Computed values

formula & symmetry & system & theory & remark & result \\
\hline
InN (P63mc) with Sn on 6.25% of the In sites (2.0×10²¹ cm⁻³) & - & periodic array of neutral dopants, at the undoped r2SCAN lattice, no spin-orbit coupling & HSE06 on r2SCAN geometries & this method missed its lab check & optical effective mass along c (undoped host with as many electrons in rigid bands) 0.496 m_e; optical effective mass perpendicular to c (undoped host with as many electrons in rigid bands) 0.536 m_e \\
reaction Al(N(CH3)2)2(MeCp)* → Al(N(CH3)2)(MeCp)* + N(CH3)2* on Al-terminated D023-ZrAl3(110) & - & - & optB88-vdW//rev-vdW-DF2 & the same calculation in rev-vdW-DF2 missed its lab check & activation barrier from the adsorbed reactant 0.53 eV; energy of the transition state relative to the gas-phase reactant -2.59 eV \\
cation-deficient wurtzite ZnO with 6.25% of cation sites vacant to compensate Sc on 12.5% of cation sites & - & cell relaxed to zero stress, single Zn$_{39}$Sc$_6$O$_{48}$ SQS, lowest-energy polarization inversion path found with no imposed uniformity, 48 f.u. & HSE06 on r2SCAN+rVV10 geometries & not checked against measurements & switching barrier 42.6 meV per formula unit \\
CH3CNC(CH2)CH2(ads) → CH3CNC(CH)CH2(ads) + H(ads) on Al/Cu-terminated θ-CuAl2(101) & - & - & harmonic transition-state theory on optB88-vdW//rev-vdW-DF2 & the same calculation in rev-vdW-DF2 missed its lab check on barriers; the surface itself rearranges & log10 of the forward rate constant in s⁻¹ (200 °C) -2.4; log10 of the forward rate constant in s⁻¹ (300 °C) 0.3; log10 of the forward rate constant in s⁻¹ (400 °C) 2.2; log10 of the backward rate constant in s⁻¹ (300 °C, per site at unit coverages) 4.9 \\
cubic ruthenium monosilicide & Pm$\bar{3}$m & Li substitutional on Si & PBEsol on r2SCAN geometries & not checked against measurements; may not be converged with the cell's size & solution energy (against bulk Li and bulk Si) -0.42 eV \\
bimolecular gas-phase exchange MoI$_4$ + SiH(CH$_3$)$_3$ → MoHI$_3$ + SiI(CH$_3$)$_3$ & - & - & transition-state theory with Eckart tunneling on r2SCAN-D4//ωB97X-D3(BJ) & not checked against measurements & log10 of the rate constant in cm³ molecule⁻¹ s⁻¹ (100 °C, high-pressure limit) -26.4; log10 of the rate constant in cm³ molecule⁻¹ s⁻¹ (200 °C, high-pressure limit) -24.0; log10 of the rate constant in cm³ molecule⁻¹ s⁻¹ (300 °C, high-pressure limit) -22.3; log10 of the rate constant in cm³ molecule⁻¹ s⁻¹ (400 °C, high-pressure limit) -21.2 \\
amorphous SrTiO3 & - & reaction Ti-O + HCl → Ti-Cl + H-O of one molecule with one Ti-O bond, at one 1.79 Å bond picked for a low transition state, with the attacked Ti bonded to 5 O, and the leaving O to 2 Ti and 1 Sr at angles of 106° and 157° to the bond, in the product & r2SCAN+rVV10 & a learned potential made the glass; other bonds change too; the molecule falls apart with no barrier; the attacked bond doesn't fully break & Bader charge of the attacked Ti 2.23 e; Bader charge of the leaving O -1.31 e; Bader charge of the molecule's Cl -0.74 e; Bader charge of the transferred H 0.63 e \\
cubic ordered Mg$_{0.25}$Zn$_{0.75}$Se & P$\bar{4}$3m & Si substitutional on Se, ordered phase of the alloy & r2SCAN with HSE06 band edges & - & zero phonon line (hole capture at charge -1) 1.35 eV; relaxation energy (hole capture at charge -1) 0.37 eV; mean phonon energy (hole capture at charge -1) 25 meV; lower bound on the Huang Rhys factor (hole capture at charge -1) 14.6; classical barrier to nonradiative capture (hole capture at charge -1) 0.67 eV; emission width at 300 K (hole capture at charge -1) 0.34 eV \\
aluminum nitride & - & defect pair of a Ti substitutional on Al and a Si substitutional on Al, charge state 0, C1 symmetry & HSE06 at r2SCAN's lattice & - & mean distance from Si to 3 N neighbours (for the defect's Si) 1.758 Å \\
CuAu-I ordered In$_{0.5}$Ga$_{0.5}$As & - & Ag substitutional on Ga, chemically ordered alloy, most stable configuration at every charge state & HSE06 hybrid DFT & not checked against measurements & transition level above valence band (-1/-2) 0.48 eV; pressure coefficient of the transition level's height above the valence band (-1/-2) 14 meV/GPa; pressure coefficient of the transition level's depth below the conduction band (-1/-2) 90 meV/GPa \\
(Zn, Ti)-codoped w-Al$_{0.75}$Sc$_{0.25}$N with Zn on 8.33% and Ti on 8.33% of cation sites & - & cell relaxed to zero stress, single Al$_{28}$Sc$_{12}$Ti$_4$Zn$_4$N$_{48}$ SQS, lowest-energy polarization inversion path found with no imposed uniformity, 48 f.u. & r2SCAN meta-GGA & not checked against measurements & switching barrier 64.2 meV per formula unit \\
bare Mo(110) slab & - & C atom (in C2H6N; bonded to 3 H and N; one of 4 alike) of the adsorbed product of the step Ti(NMe2)3* → Ti(NMe2)2* + NMe2* (earlier: Ti(NMe2)4 dissociates at its bond to NMe2), θ = 0.89 nm⁻² & PBEsol ΔSCF on r2SCAN+rVV10 geometries & not checked against measurements; the product may have lower forms & core-level C 1s binding-energy shift (relative to C bonded to 3 H and N in gaseous Ti(NMe2)4, a mean over 8 such atoms, after adding the adsorbate-free surface's work function) -0.65 eV \\